First-principles data

When Ag substituting for In (AgIn) in c-indium oxide (charge -1, spin 1/2, on the In site with 6 O at a mean 2.19 Å, about C2 symmetry, nucleus: In with 6 O at 2.09 to 2.22 Å, 3.43 Å from the atom with the most spin, mean of 2 alike) is calculated with DD-PBE0 on HSE06 geometries, the NQCC of ¹¹⁵In is 151 MHz and the net spin within the atom's Voronoi cell is -0.001 electrons.